Simulation summary

HSEsol predicts that a (11-20) slab of manganese telluride in No. 194 (6.2 Å thick layer) (remark: not the ground state) has a net magnetic moment μ of 2.31 μB per atom.
PW91 gives ReCrCa2O6 in No. 225 (remark: doubtful) a net magnetic moment μ of 0.10 μB per atom.
PBE gives the (100) surface of MoMn in Cmmm (10.9 Å film) a net magnetic moment μ of 0.91 μB per atom.
LDA gives a (010) slab of cobalt arsenide in No. 62 (7.0 Å thick layer) a net magnetic moment μ of 0.00 μB per atom.
HSE03 predicts that a (001) thin film of yttrium nitride (ca. 7 Å thick, outermost yttrium exchanged for gadolinium) has a net magnetic moment μ of 2.33 μB per atom.
PBE gives the (100) surface of TiVO4 in Cmmm (9.7 Å film) a net magnetic moment μ of 0.17 μB per atom.
RPBE predicts that a (010) slab of FeCo in No. 65 (8.1 Å thick layer) has a net magnetic moment μ of 2.28 μB per atom.
PBEsol predicts that a (001) slab of CuCo in No. 10 (18.2 Å thick layer) has a net magnetic moment μ of 0.79 μB per atom.
PBEsol predicts that CuZn2As2O8 in P-1 has a net magnetic moment μ of 0.08 μB per atom.
LDA predicts that a (110) slab of Cr3Te in No. 225 (6.3 Å thick layer) (remark: doubtful) has a net magnetic moment μ of 0.47 μB per atom.
r2SCAN gives CoPt in R-3m a net magnetic moment μ of 1.13 μB per atom. As measured, CoPt (tetragonal, P4/mmm) has a saturation moment per atom of 1.18 μB (low temperature).
LDA gives a (100) slab of NiPd in No. 12 (12.8 Å thick layer) a net magnetic moment μ of 0.54 μB per atom.
PBEsol gives a (110) slab of europium hexaboride in No. 221 (8.8 Å thick layer) a net magnetic moment μ of 0.96 μB per atom.
rev-vdW-DF2 gives beta-cobalt a net magnetic moment μ of 1.59 μB per atom. In experiments on it, the saturation moment per atom is 1.7 μB (fcc, approximate value).
PBEsol gives a (11-20) slab of L11 CuNi in No. 166 (7.4 Å thick layer) (remark: doubtful) a net magnetic moment μ of 0.21 μB per atom.
r2SCAN gives a (100) slab of ferrotapiolite (iron(II) tantalate) (9.6 Å thick layer) a net magnetic moment μ of 0.44 μB per atom.